Calculations on a Bi atom occupying an Al lattice site in α-Al2O3 (space group R-3c, rhombohedral) (charge +1, spin 1/2, about C3 symmetry, nucleus: Al with 6 O at 1.84 to 1.98 Å, 3.23 Å from the atom with the most spin, mean of 3 alike) with r2SCAN on HSE06 geometries (remark: the isotropic part lacks core polarization) yield a ²⁷Al isotropic hyperfine coupling constant of -4.83 MHz and a b(²⁷Al) = (A∥ − A_iso)/2 of 0.39 MHz.
Calculations on the Sc-vacancy pair (Sc_Al–V_N) in wurtzite AlN (space group P63mc, hexagonal) (charge -2, spin 1/2, about C1 symmetry, nucleus: Al with 3 N at 1.95 to 1.98 Å, 2.77 Å from the atom with the most spin) with r2SCAN on HSE06 geometries (remark: the isotropic part lacks core polarization) yield a ²⁷Al isotropic hyperfine coupling constant of 335 MHz and a b(²⁷Al) = (A∥ − A_iso)/2 of 19.0 MHz.